Computed values

r²SCAN+rVV10 predicts that AgCd$_2$AlS$_4$ [Pmn2$_1$, orthorhombic] has a density of 4.41 g/cm³ and a cohesive energy of 3.58 eV/atom. DFT (r2SCAN) gives TiVGaN(10$\bar{1}$2) surface [P6$_3$mc, hexagonal] a surface energy of 1.96 J/m2. DFT (r2SCAN) predicts that Fe$_{13}$Ge$_2$(010) surface [C2/m, monoclinic] has a work function of 4.64 eV. DFT (r2SCAN) gives MnIr$_5$ [P2/m, monoclinic] a net moment of 0.00 μB/atom.